DFT results

| Crystal | System | Method | Remark | Transition-state energy above the adsorbed reactants [eV] | ETS relative to the separated reactants [eV] | Backward activation energy from the adsorbed product complex [eV] | Maximum rise in energy from any state to a later one on the full reaction and desorption profile [eV] |
|---|---|---|---|---|---|---|---|
| α-cristobalite SiO2(101) with a single-silanol density of 4.9 nm⁻² | reaction O-WF3(OH)2* + H2O → O-WF2(OH)3* + HF (co-reactant's ligand exchange; following O-H* + WF6 → O-WF5* + HF and then O-WF5* + H2O → O-WF4(OH)* + HF and then O-WF4(OH)* + H2O → O-WF3(OH)2* + HF; the grafted W is bonded to one O of the surface), A_cell = 1.63 nm² | rev-vdW-DF2//r2SCAN+rVV10 | r2SCAN+rVV10 missed its lab check on barriers; a higher saddle may lie on the way | 1.03 | 0.22 | 0.44 | 1.17 |